DFT results

HSE run on KInGe2O6 (C2/c) finished: calculated largest gap near EF = 4.356 eV, calculated highest occupied to lowest unoccupied eigenvalue gap = 4.356 eV